Relaxed structures from a DFT study of Ge on B's site at the As core of the 90° Shockley partial in BAs (F-43m)

They can include metastable forms and reference structures, such as a clean host or a free molecule. Learned potentials proposed many of the starting structures, and made any amorphous part.

The defect in the dipole's cell (As288B287Ge, charge +1), relaxed in r2SCAN:
576
Lattice="16.5858 -16.6472 0.0114 18.557 16.6472 -0.0169 0 0 13.5337" pbc="T T T"
As 17.343 -14.206 0.021
B 19.252 -13.495 0.022
As 13.298 -11.43 0.009
As 19.16 -11.423 0.015
B 15.251 -10.731 0.017
B 21.076 -10.703 0.01
As 21.044 -8.651 0.008
As 15.211 -8.649 0.012
B 17.169 -7.963 0.012
As 17.182 -5.888 0.011
As 22.987 -5.919 0.003
B 24.934 -5.264 0.02
B 7.254 -5.163 0.008
B 13.268 -5.169 0.007
B 19.145 -5.204 0.008
As 24.961 -3.214 0.03
As 7.19 -3.072 0.002
As 13.343 -3.083 0.008
As 19.22 -3.131 0.008
B 21.191 -2.454 -0.001
B 3.217 -2.429 0.023
B 15.356 -2.413 0.009
As 15.571 -0.339 0.022
B 0.994 0.353 0.031
B 17.555 0.351 0.004
As 17.785 2.423 0.008
As 6.496 2.488 0.005
As 12.063 2.553 0.023
B 25.757 3.018 -0.002
B 19.772 3.118 0.004
B 13.999 3.177 0.009
As 25.833 5.145 0.014
As 14.074 5.226 0.009
As 19.882 5.193 0.006
B 16.017 5.902 0.005
B 21.864 5.878 0.007
As 10.252 7.975 -0.007
As 16.051 7.961 0.006
As 21.901 7.964 0.005
B 12.191 8.635 0.015
B 17.992 8.657 0.002
B 23.87 8.659 0.009
As 12.183 10.673 0.032
As 17.978 10.727 0
As 23.857 10.756 0.002
B 14.105 11.37 -0.003
B 19.914 11.431 0
As 19.841 13.506 0
B 15.951 14.163 -0.01
B 26.907 -2.587 0.108
As 2.995 -0.339 0.064
B 6.745 0.395 0.076
B 11.604 0.57 0.296
As 27.203 -0.593 0.405
B 9.952 0.565 0.992
As 29.501 -0.544 1.546
As 9.329 2.54 1.525
B 10.281 -5.118 1.648
As 10.304 -3.001 1.589
B 7.367 5.966 1.642
As 14.43 -14.223 1.71
B 16.351 -13.5 1.713
As 16.246 -11.427 1.708
As 22.045 -11.397 1.692
B 12.293 -10.738 1.706
B 18.181 -10.73 1.706
As 18.142 -8.659 1.703
As 23.934 -8.651 1.678
As 12.254 -8.634 1.699
B 14.228 -7.951 1.706
B 20.082 -7.965 1.7
B 25.877 -8.006 1.695
B 8.284 -7.949 1.709
As 25.875 -5.978 1.705
As 14.237 -5.862 1.706
As 20.094 -5.902 1.7
As 8.288 -5.825 1.696
B 16.219 -5.189 1.705
B 22.042 -5.227 1.696
As 22.1 -3.164 1.697
As 4.245 -3.101 1.717
As 16.295 -3.11 1.708
B 29.706 -2.577 1.698
B 24.048 -2.512 1.714
B 6.2 -2.362 1.729
B 12.388 -2.35 1.682
B 18.284 -2.427 1.7
As 18.475 -0.354 1.691
As 24.193 -0.44 1.68
B 20.475 0.34 1.668
B 33.239 0.337 1.683
B 14.693 0.366 1.725
As 14.896 2.441 1.703
As 20.728 2.41 1.69
As 3.649 2.455 1.707
Ge 28.807 2.947 1.693
B 16.857 3.126 1.701
B 22.76 3.078 1.692
B 5.524 3.195 1.687
B 11.178 3.305 1.684
As 16.961 5.197 1.698
As 22.846 5.17 1.696
As 11.204 5.308 1.692
As 28.822 5.341 1.693
B 24.846 5.842 1.716
B 13.141 5.934 1.698
B 18.922 5.891 1.697
As 13.159 7.969 1.705
As 18.963 7.966 1.696
As 24.872 7.964 1.702
B 15.089 8.653 1.698
B 20.921 8.663 1.696
As 15.074 10.707 1.697
As 20.909 10.746 1.694
B 16.996 11.411 1.693
B 22.862 11.459 1.695
As 16.927 13.476 1.687
B 18.834 14.195 1.69
As 18.627 16.287 1.697
B 27.806 -5.322 1.755
As 27.802 -3.293 1.8
As 12.728 -0.281 1.767
B 3.969 0.376 1.768
As 26.47 2.242 1.779
As 6.036 -0.264 1.867
B 26.132 0.219 1.935
As 9.846 -0.235 3.027
B 8.353 3.277 3.247
B 9.406 -2.295 3.29
B 30.281 0.262 3.349
As 8.333 5.298 3.313
As 17.347 -14.205 3.406
B 19.253 -13.49 3.406
As 13.294 -11.437 3.403
As 19.159 -11.425 3.398
B 15.249 -10.737 3.398
B 21.077 -10.721 3.391
As 15.211 -8.654 3.396
As 21.041 -8.666 3.39
As 9.27 -8.642 3.414
B 17.169 -7.967 3.395
B 22.972 -7.984 3.377
B 11.254 -7.939 3.391
As 17.183 -5.891 3.394
As 22.971 -5.947 3.386
As 11.259 -5.822 3.37
B 24.913 -5.323 3.391
B 13.256 -5.153 3.399
B 19.143 -5.204 3.392
B 7.306 -5.102 3.399
As 24.923 -3.307 3.398
As 30.645 -3.213 3.409
As 13.31 -3.059 3.407
As 19.218 -3.133 3.39
As 7.297 -2.967 3.392
B 21.181 -2.451 3.387
B 3.2 -2.433 3.401
B 15.341 -2.406 3.404
As 21.335 -0.376 3.375
As 32.307 -0.403 3.352
As 2.977 -0.341 3.415
As 15.551 -0.333 3.44
B 23.287 0.296 3.351
B 1.001 0.355 3.392
B 11.789 0.397 3.442
B 17.56 0.352 3.409
As 17.79 2.424 3.393
As 23.664 2.361 3.432
As 12.025 2.482 3.372
As 6.473 2.557 3.393
B 13.974 3.142 3.391
B 19.78 3.116 3.387
B 31.993 3.129 3.397
As 25.828 5.139 3.435
As 14.062 5.207 3.389
As 19.887 5.195 3.387
B 16.01 5.889 3.389
B 21.871 5.881 3.388
B 27.819 5.889 3.426
B 10.252 5.968 3.376
As 10.252 7.991 3.388
As 16.046 7.952 3.387
As 21.91 7.973 3.386
B 12.195 8.635 3.401
B 17.988 8.652 3.388
B 23.885 8.678 3.391
As 12.19 10.666 3.421
As 17.974 10.722 3.385
As 23.885 10.79 3.384
B 14.103 11.379 3.395
B 19.909 11.426 3.384
As 19.832 13.5 3.381
B 15.949 14.166 3.379
B 26.823 -2.603 3.507
B 25.746 3.013 3.515
As 30.098 2.32 3.554
B 6.926 0.563 3.693
As 26.499 -0.607 3.815
B 8.571 0.558 4.402
As 24.213 -0.572 4.934
As 9.19 2.522 4.926
As 10.292 -3 5.041
B 7.374 5.953 5.03
As 14.436 -14.217 5.108
B 16.357 -13.503 5.103
As 16.244 -11.429 5.094
As 22.042 -11.39 5.091
B 12.288 -10.742 5.092
B 18.179 -10.733 5.09
As 18.138 -8.663 5.088
As 23.938 -8.655 5.065
As 12.256 -8.646 5.081
B 14.226 -7.956 5.086
B 20.078 -7.973 5.082
B 25.874 -7.991 5.088
B 8.28 -7.945 5.102
As 25.872 -5.962 5.097
As 14.24 -5.869 5.084
As 20.087 -5.913 5.083
As 8.286 -5.829 5.09
B 27.807 -5.313 5.124
B 16.221 -5.192 5.085
B 22.031 -5.245 5.078
B 10.274 -5.118 5.068
As 22.076 -3.197 5.079
As 4.225 -3.12 5.085
As 16.303 -3.116 5.087
B 24.017 -2.585 5.076
B 29.661 -2.526 5.093
B 6.158 -2.366 5.082
B 18.29 -2.427 5.084
B 12.339 -2.345 5.121
As 18.486 -0.353 5.093
As 29.481 -0.44 5.068
B 20.463 0.345 5.075
B 33.238 0.342 5.053
B 3.849 0.372 5.12
B 14.576 0.372 5.145
As 14.881 2.44 5.091
As 20.711 2.417 5.089
As 3.645 2.461 5.088
B 16.853 3.121 5.083
B 22.72 3.101 5.098
B 28.958 3.09 5.146
B 5.528 3.214 5.09
B 11.128 3.176 5.058
As 11.176 5.234 5.063
As 16.959 5.195 5.081
As 22.837 5.184 5.087
As 28.885 5.184 5.088
B 13.12 5.899 5.081
B 18.922 5.886 5.08
B 24.837 5.863 5.105
As 13.147 7.948 5.088
As 18.962 7.962 5.078
As 24.866 7.973 5.088
B 15.084 8.635 5.079
B 20.919 8.656 5.079
As 15.075 10.689 5.078
As 20.905 10.738 5.075
B 16.994 11.411 5.077
B 22.855 11.445 5.075
As 16.93 13.481 5.074
B 18.842 14.196 5.073
As 18.644 16.288 5.064
As 27.795 -3.285 5.161
As 5.801 -0.285 5.173
As 12.496 -0.257 5.241
As 26.985 2.34 5.168
B 27.529 0.298 5.319
As 8.677 -0.264 6.405
B 9.136 -2.325 6.665
As 21.421 -0.382 6.73
B 23.474 0.303 6.703
B 30.416 0.299 6.721
As 23.743 2.371 6.747
B 8.35 3.257 6.659
As 8.325 5.282 6.716
As 17.348 -14.205 6.795
B 19.255 -13.494 6.792
As 13.294 -11.439 6.786
As 19.161 -11.423 6.783
B 15.247 -10.735 6.785
B 21.077 -10.703 6.778
As 9.281 -8.669 6.785
As 15.208 -8.653 6.781
As 21.045 -8.65 6.775
B 11.256 -7.958 6.769
B 17.166 -7.965 6.78
B 22.981 -7.966 6.76
As 17.181 -5.889 6.779
As 22.988 -5.919 6.771
As 11.272 -5.85 6.751
B 24.933 -5.264 6.787
B 7.254 -5.161 6.779
B 13.265 -5.172 6.775
B 19.145 -5.204 6.776
As 24.962 -3.214 6.798
As 30.645 -3.235 6.765
As 7.19 -3.071 6.771
As 13.342 -3.086 6.776
As 19.222 -3.13 6.776
B 21.194 -2.452 6.768
B 3.217 -2.429 6.791
B 15.355 -2.414 6.776
As 32.362 -0.38 6.75
As 2.996 -0.339 6.832
As 15.57 -0.34 6.79
B 0.996 0.354 6.801
B 6.745 0.395 6.843
B 17.553 0.351 6.773
As 17.783 2.423 6.778
As 30.002 2.375 6.811
As 6.497 2.489 6.772
As 12.062 2.553 6.79
B 25.816 3.017 6.803
B 19.769 3.118 6.777
B 31.948 3.13 6.781
B 13.998 3.177 6.776
As 25.845 5.136 6.782
As 14.074 5.226 6.776
As 19.882 5.193 6.775
B 10.251 5.945 6.752
B 16.017 5.902 6.772
B 21.865 5.878 6.778
B 27.836 5.853 6.773
As 10.252 7.974 6.76
As 16.051 7.961 6.773
As 21.901 7.964 6.774
B 12.191 8.634 6.782
B 17.992 8.658 6.77
B 23.869 8.659 6.779
As 12.183 10.671 6.799
As 17.977 10.727 6.769
As 23.857 10.756 6.771
B 14.106 11.366 6.764
B 19.913 11.431 6.768
As 19.841 13.507 6.769
B 15.943 14.174 6.76
B 26.905 -2.588 6.875
B 11.604 0.571 7.063
As 27.21 -0.593 7.176
B 9.952 0.566 7.758
As 29.491 -0.566 8.311
As 9.329 2.541 8.292
As 23.934 -8.652 8.445
B 10.281 -5.12 8.415
As 10.304 -3.002 8.356
B 12.387 -2.351 8.449
As 24.232 -0.411 8.449
B 20.478 0.341 8.435
B 7.367 5.966 8.409
As 14.422 -14.215 8.477
B 16.347 -13.499 8.48
As 16.246 -11.427 8.475
As 22.046 -11.397 8.459
B 12.26 -10.778 8.473
B 18.181 -10.729 8.473
As 12.239 -8.666 8.466
As 18.142 -8.658 8.47
B 8.288 -7.957 8.476
B 14.215 -7.966 8.473
B 20.083 -7.963 8.467
B 25.876 -8.007 8.462
As 25.874 -5.979 8.472
As 14.231 -5.872 8.473
As 20.097 -5.899 8.467
As 8.29 -5.831 8.463
B 27.804 -5.325 8.521
B 16.215 -5.193 8.472
B 22.046 -5.221 8.463
As 22.11 -3.155 8.465
As 4.245 -3.101 8.484
As 16.293 -3.113 8.475
B 29.702 -2.59 8.463
B 24.062 -2.495 8.481
B 6.2 -2.36 8.495
B 18.283 -2.428 8.467
As 18.476 -0.355 8.458
As 12.727 -0.282 8.534
B 33.237 0.345 8.451
B 3.971 0.377 8.535
B 14.692 0.366 8.492
As 26.733 2.312 8.542
As 14.894 2.441 8.47
As 20.735 2.41 8.457
As 3.654 2.455 8.473
B 28.868 2.987 8.47
B 16.854 3.126 8.468
B 22.772 3.077 8.459
B 5.527 3.195 8.454
B 11.178 3.306 8.451
As 28.829 5.125 8.461
As 16.96 5.197 8.465
As 22.853 5.168 8.463
As 11.204 5.308 8.459
B 24.854 5.836 8.483
B 13.141 5.934 8.465
B 18.921 5.891 8.464
As 13.159 7.968 8.472
As 18.962 7.966 8.463
As 24.875 7.958 8.469
B 15.089 8.652 8.464
B 20.92 8.664 8.462
As 15.075 10.704 8.464
As 20.909 10.746 8.461
B 16.994 11.415 8.459
B 22.862 11.459 8.462
As 16.922 13.482 8.453
B 18.832 14.198 8.457
As 18.623 16.289 8.464
As 27.798 -3.299 8.565
As 6.037 -0.264 8.634
B 26.19 0.282 8.703
As 9.846 -0.235 9.793
B 8.353 3.277 10.015
B 22.973 -7.983 10.143
As 11.258 -5.828 10.135
B 9.405 -2.295 10.056
As 21.344 -0.373 10.138
As 32.284 -0.388 10.109
B 23.297 0.303 10.111
B 30.236 0.303 10.077
As 29.969 2.382 10.115
As 12.025 2.482 10.139
B 19.778 3.116 10.149
B 31.936 3.119 10.14
As 8.333 5.298 10.08
B 10.252 5.967 10.143
As 23.885 10.789 10.149
As 19.832 13.5 10.146
B 15.941 14.175 10.143
As 17.352 -14.204 10.165
B 19.257 -13.489 10.17
As 13.289 -11.446 10.161
As 19.16 -11.424 10.164
B 15.244 -10.741 10.163
B 21.078 -10.72 10.158
As 9.278 -8.673 10.163
As 15.208 -8.658 10.161
As 21.042 -8.665 10.156
B 17.166 -7.968 10.161
B 11.251 -7.947 10.151
As 17.182 -5.892 10.16
As 22.973 -5.945 10.153
B 24.915 -5.32 10.158
B 13.254 -5.156 10.164
B 19.144 -5.204 10.158
B 7.306 -5.1 10.161
As 24.926 -3.302 10.164
As 30.644 -3.22 10.172
As 13.309 -3.061 10.173
As 19.221 -3.132 10.156
As 7.297 -2.967 10.157
B 3.2 -2.433 10.167
B 15.34 -2.407 10.17
B 21.184 -2.448 10.152
As 2.978 -0.341 10.18
As 15.55 -0.334 10.206
B 1.004 0.356 10.155
B 11.789 0.397 10.209
B 17.559 0.352 10.174
As 17.789 2.424 10.157
As 23.704 2.362 10.179
As 6.474 2.558 10.161
B 25.806 3.011 10.241
B 13.973 3.142 10.158
As 25.84 5.131 10.2
As 14.061 5.207 10.156
As 19.887 5.195 10.152
B 27.836 5.845 10.159
B 16.009 5.889 10.156
B 21.872 5.881 10.151
As 10.252 7.99 10.155
As 16.046 7.952 10.155
As 21.91 7.973 10.151
B 12.195 8.634 10.168
B 17.987 8.652 10.154
B 23.885 8.677 10.154
As 12.189 10.665 10.188
As 17.973 10.723 10.15
B 14.103 11.375 10.161
B 19.908 11.426 10.15
B 26.824 -2.598 10.273
B 6.927 0.563 10.46
As 26.51 -0.596 10.574
B 8.571 0.558 11.169
As 24.217 -0.569 11.695
As 9.191 2.522 11.693
As 14.437 -14.218 11.836
As 23.938 -8.655 11.832
As 12.256 -8.646 11.843
B 20.078 -7.972 11.848
B 8.279 -7.945 11.845
As 14.24 -5.869 11.849
As 20.087 -5.913 11.849
As 8.286 -5.829 11.847
B 22.032 -5.244 11.844
B 10.274 -5.118 11.83
As 22.078 -3.196 11.844
As 10.292 -3 11.806
B 24.019 -2.582 11.84
B 29.66 -2.527 11.848
B 6.159 -2.366 11.848
B 18.29 -2.427 11.849
As 29.475 -0.442 11.806
B 20.464 0.345 11.835
B 33.237 0.34 11.809
As 20.712 2.417 11.844
B 16.853 3.121 11.849
B 22.721 3.1 11.837
B 28.958 3.089 11.814
B 11.128 3.176 11.826
As 11.176 5.234 11.83
As 16.959 5.195 11.847
As 22.837 5.184 11.848
As 28.885 5.184 11.844
B 13.12 5.899 11.848
B 18.922 5.886 11.845
B 7.374 5.953 11.797
As 18.962 7.962 11.844
As 24.866 7.973 11.85
B 15.084 8.635 11.847
B 20.919 8.656 11.844
As 15.075 10.689 11.845
As 20.905 10.738 11.841
B 16.994 11.41 11.841
B 22.855 11.445 11.841
As 16.93 13.48 11.834
B 18.841 14.196 11.838
As 18.643 16.288 11.824
B 16.357 -13.503 11.852
As 16.244 -11.429 11.856
As 22.042 -11.39 11.858
B 12.288 -10.741 11.85
B 18.179 -10.733 11.856
As 18.139 -8.663 11.853
B 14.226 -7.955 11.851
B 25.874 -7.991 11.854
As 25.872 -5.962 11.863
B 27.807 -5.313 11.891
B 16.221 -5.192 11.851
As 27.794 -3.284 11.925
As 4.225 -3.12 11.851
As 16.303 -3.116 11.852
B 12.338 -2.345 11.886
As 18.486 -0.353 11.857
As 5.801 -0.285 11.939
B 3.849 0.372 11.886
B 14.576 0.372 11.911
As 26.984 2.341 11.927
As 14.881 2.44 11.857
As 3.645 2.461 11.854
B 5.528 3.214 11.857
B 24.836 5.863 11.861
As 13.147 7.948 11.855
As 12.496 -0.257 12.008
B 27.527 0.3 12.091
As 8.677 -0.265 13.172
B 9.136 -2.325 13.431
B 30.443 0.25 13.448
As 30.133 2.307 13.368
B 8.35 3.256 13.427
As 9.271 -8.638 13.533
B 22.981 -7.966 13.527
B 11.259 -7.949 13.53
As 11.273 -5.843 13.515
As 30.645 -3.229 13.529
As 21.413 -0.383 13.493
As 32.382 -0.4 13.508
B 23.463 0.297 13.463
As 23.704 2.37 13.494
B 32.006 3.139 13.523
As 8.324 5.282 13.483
B 10.251 5.945 13.519
B 27.819 5.898 13.506
